DFT results

According to r2SCAN shifted to the HSE06 gap, Gd5Ru2O12 in C2/m has a n∞ of 2.32, an ε∞ of 5.40, a 589 nm refractive index of 2.72, a birefringence in the long-wavelength limit of 0.310, an optical birefringence at 589 nm of 1.029 and a threshold energy for direct absorption of 1 per micrometer of 2.23 eV.
At the r2SCAN+rVV10 shifted to the HSE06 gap level, C15H12BrNO in P21 shows a n∞ of 2.00, an ε∞ of 4.01, a 589 nm refractive index of 2.26, a birefringence in the long-wavelength limit of 0.462, an optical birefringence at 589 nm of 0.811 and a threshold energy for direct absorption of 1 per micrometer of 2.62 eV.